Simulation summary

HfZrO<sub>4</sub> in Pc, Hf-site Mn, polar orthorhombic phase, Hf and Zr in alternate (001) planes, charge -1, spin 2, about C1 symmetry, nucleus: Zr with 7 O at 2.04 to 2.25 Å, 3.37 Å from the atom with the most spin; r²SCAN on HSE06 geometries (remark: hardly checked against measurements for such a metal; the isotropic part lacks core polarization; in a test radical the isotropic part was over 25% off the all-electron value); ⁹¹Zr anisotropic hyperfine coupling constant b (A∥ = a + 2b): -0.28 MHz
monoclinic ZrO<sub>2</sub> in P2<sub>1</sub>/c, pair made of Zr-site Sc and H in an interstitial position, charge -1, spin 1/2, about C1 symmetry, nucleus: Zr with 7 O at 2.04 to 2.29 Å, 3.39 Å from the atom with the most spin; r²SCAN on HSE06 geometries (remark: hardly checked against measurements for such a metal; this charge is never the stable one; the orbital term is left out, and may be large; the isotropic part lacks core polarization; in a test radical the isotropic part was over 25% off the all-electron value); ⁹¹Zr anisotropic hyperfine coupling constant b (A∥ = a + 2b): -1.56 MHz
zircon (ZrSiO<sub>4</sub>), pair made of Si-site Al and H in an interstitial position, charge +1, spin 1/2, about C1 symmetry, nucleus: Zr with 8 O at 2.06 to 2.32 Å, 2.23 Å from the atom with the most spin; r²SCAN on HSE06 geometries (remark: the isotropic part lacks core polarization; in a test radical the isotropic part was over 25% off the all-electron value); ⁹¹Zr anisotropic hyperfine coupling constant b (A∥ = a + 2b): 0.47 MHz